compound	space group	system	theory	remark	surface energy [J/m2]
tantalum niobium carbide (TaNbC₂)	R3̄m	(112̄0) surface plane, 4.7 Å slab	DFT-LDA	-	3.85
GaNO₄	I4̄	(100) surface plane, 6.8 Å slab	DFT (PBE)	doubtful: it includes the strain energy of another functional's geometry	-0.22
Te	Cmmm	(100) surface plane, 6.8 Å slab	optB88-vdW	-	0.33
copper zinc sulfide (CuZnS₂)	P3m1	(112̄0) surface plane, 9.4 Å slab	r2SCAN meta-GGA	doubtful: it includes the strain energy of another functional's geometry	0.52
C38-type AlGeMn	-	(100) surface plane, 3.8 Å slab	DFT (PBE)	doubtful: it includes the strain energy of another functional's geometry	1.35
GeS₂Sn	Cm	(010) surface plane, 4.0 Å slab	PET-OMAD-S (machine-learned potential)	-	0.20
niobium palladium silicide (NbPdSi)	Pnma	(001) surface plane, 15.0 Å slab	DFT-LDA	doubtful: it includes the strain energy of another functional's geometry	2.61
scandium indium aluminum nitride (ScInAlN₃)	P3m1	(112̄0) surface plane, 9.4 Å slab	DFT (PBE)	doubtful: it includes the strain energy of another functional's geometry	1.86
CuPt-ordered GaInSb₂	R3m	(112̄0) surface plane, 4.4 Å slab	DFT-LDA	-	0.48
B2 AlNi	-	(101) surface plane, 12.2 Å slab	MEAM (force field)	-	1.65
cubic Ag2O	Pn-3m	(111) surface, 5.4 Å film	MACE-MPA-0 (machine-learned potential)	-	0.50
Na-Zn-Ga compound NaZn₂Ga₂	I4/mmm	(100) surface plane, 7.9 Å slab	DFT-LDA	-	0.82
Mg₂SSe	R3m	(112̄0) surface plane, 8.3 Å slab	DFT (PBE)	-	0.48
vanadium tungsten silicide (VW₂Si₆)	Immm	(110) surface plane, 8.8 Å slab	PET-OMat-S (machine-learned potential)	-	2.13
Li-Mg-Ga compound LiMg₂Ga	Fm3̄m	(110) surface plane, 6.9 Å slab	DFT-LDA	-	0.74
PtSeTe	P3m1	(112̄0) surface plane, 11.8 Å slab	r2SCAN meta-GGA	doubtful: it includes the strain energy of another functional's geometry	0.89